DFT results

We ran DFT-HSE06 on Ti3V (001) (space group Cmcm) (8.5 Å film) and found that its work function Φ is 4.09 eV.
When UBi2 (100) (space group P4/nmm) (4.4 Å film) is calculated with DFT (LDA) (remark: not the ground state; doubtful: the cells may differ in a second way, such as a distortion that only some of them made, so their differences needn't come from the stated change), the work function Φ is 4.67 eV.
When Y2Rh3Si (10-10) (space group P63/mmc) (9.5 Å film) is calculated with r²SCAN+SOC, the work function Φ is 3.20 eV.
When Hf5Co4Pd (110) (space group P4/mmm) (8.8 Å film) is calculated with DFT-r2SCAN, the work function Φ is 4.02 eV.
When MgPtPdAl (110) (space group F-43m) (8.7 Å film) is calculated with HISS, the work function Φ is 4.54 eV.
We ran BEEF-vdW on LuIrSn (10-10) (space group P-62m) (6.4 Å film) and found that its work function Φ is 3.86 eV.
We ran DFT-PBEsol on a film, in (0001) orientation, of CaAu3Zn3 (about 10 Å thick (on the ordered crystal's own axes), with Ba for the outermost Ca) and found that its work function Φ is 2.52 eV.
We ran DFT-PBEsol on Ag4In (10-11) (space group R-3m) (7.7 Å film) and found that its work function Φ is 4.14 eV.
When the (001) surface of ZrNiSi2 (space group Cmcm) (13.4 Å film) is calculated with DFT-PBEsol, the work function Φ is 4.46 eV.
We ran DFT-r2SCAN on the (10-10) surface of BaCu2Si (space group P63/mmc) (7.2 Å film) and found that its work function Φ is 2.66 eV.
We ran DFT-r2SCAN on a film, in (110) orientation, of Ir4Co5 (about 11 Å thick ({100} on the underlying cubic axes), with Ni for the outermost Co) (remark: doubtful) and found that its work function Φ is 5.10 eV.
When Mn3Ni (100) (space group I4/mmm) (8.7 Å film) is calculated with DFT-r2SCAN (remark: doubtful), the work function Φ is 4.19 eV.